Computed values

Compound; Symmetry; Theory; Result
SrTiO3; P21/m; DFT (r2SCAN); "Frohlich coupling (hole) 4.9; Frohlich coupling (electron) 7.0"
HfFeRuSn; F-43m; DFT (r2SCAN); "mean phonon frequency (Hf) 137 cm-1; mean phonon frequency (Fe) 207 cm-1; mean phonon frequency (Ru) 185 cm-1; mean phonon frequency (Sn) 162 cm-1"